## AgBC₄N₄ (P4̄3m), under uniaxial strain of -1% in the [001] direction
HISS results
theoretical band-gap energy: 6.69 eV

## Pd3Pt5 (Amm2)
HSE06 results
theoretical band-gap energy: 0.00 eV

## lithium lanthanum telluride LiLaTe₂ (P3m1), lattice parameters set to LiYTe₂ values
DD-r2SCANH results
theoretical band-gap energy: 2.01 eV

## SnGe5Pb2 (Cmm2)
HSE03 results
theoretical band-gap energy: 0.00 eV